DFT results

DFT-PBEsol predicts that Ta3Pt4 (I4/mmm) has a density of states within about 0.2 eV of the Fermi level of 0.482 states/eV per atom, a shear modulus (Hill average) of 85.06 GPa, a Young's modulus (Hill average) of 230.4 GPa, an elastic constant C11 of 317.6 GPa, an elastic constant C12 of 278.4 GPa and an elastic constant C13 of 190.0 GPa.
DFT-HSE06 gives PdAu2Al6(001) (Immm) (19.0 Å film) a density of states within about 0.2 eV of the Fermi level of 0.364 states/eV per atom.